LDA run on As2Se3 (C2/m), sheet, 1 layer (remark: doubtful: it includes the strain energy of another functional's geometry) finished: E_f = -0.04 eV per atom
LDA run on CdPb3Sn2S6 (Pm) (remark: doubtful: it includes the strain energy of another functional's geometry) finished: E_f = -0.53 eV per atom
SevenNet-0 (machine-learned potential) run on NiPd (P-3m1) finished: E_f = 0.09 eV per atom
r2SCAN run on ordered Sc0.6In0.4N (R-3m) finished: E_f = -1.26 eV per atom
LDA run on CoNiSi2 (Pmc21) (remark: doubtful: it includes the strain energy of another functional's geometry) finished: E_f = -0.65 eV per atom
PBEsol run on ordered Sc0.6Al0.4N (Immm) (remark: doubtful: it includes the strain energy of another functional's geometry) finished: E_f = -1.68 eV per atom
PBE run on KNaAlGaTe4 (I222) finished: E_f = -0.70 eV per atom
r²SCAN+SOC run on ordered Hf0.5Zr0.5WSi2 (Pm) (remark: doubtful: it includes the strain energy of another functional's geometry) finished: E_f = -0.37 eV per atom
r2SCAN run on PdNiSi2 (Pmm2) finished: E_f = -0.39 eV per atom
SevenNet-0 (machine-learned potential) run on bismuth disulfide (C2/m) finished: E_f = -0.25 eV per atom
r2SCAN run on CaIn2 (P63/mmc) (remark: doubtful: it includes the strain energy of another functional's geometry) finished: E_f = -0.59 eV per atom
PBEsol run on Mg4Zn3O7 (C2/m) (remark: doubtful: it includes the strain energy of another functional's geometry) finished: E_f = -2.21 eV per atom